oxygen vacancy with 2 incorporated hydrogen atoms near the interface of monoclinic HfO2(001) on amorphous SiO2, at a depth of 0.2 Å in monoclinic HfO2 from interface 1 by HSE06 hybrid DFT (remark: one site in one model; the passivant doesn't stay bonded at the defect; the defect moves or rebonds away from this site; a nearby site is lower; a lower state of another sort isn't counted; includes a wider rearrangement of the stack; this method missed its lab check) => height of the +4/+2 charge-state transition level above the valence band maximum of monoclinic HfO2 3.29 eV